Simulation summary

Q: What does HSE03+SOC give for MoW$_2$N$_6$ (space group C222, #21) (at 0.5 GPa)?
A: The theoretical band gap is 1.2 eV.

Q: What does PBEsol give for Sr$_2$AlO$_3$H (space group I4mm, #107)?
A: The volume is 13 Å³/atom.

Task: estimate the r2SCAN result for Ca$_2$BrCl$_7$ (space group P1, #1).
Answer: static dielectric constant 11

Task: estimate the HSE06 result for CsGeI3 (space group R3m).
Answer: theoretical band gap 1.5 eV
Experiment gives it a band gap of 1.6 eV.